Simulation summary

| formula | space group | system | theory | calculated smallest direct gap [eV] |
|---|---|---|---|---|
| SrCaNI(11-20) surface | R-3m | 5.8 Å thick film | r2SCAN meta-GGA | 0.809 |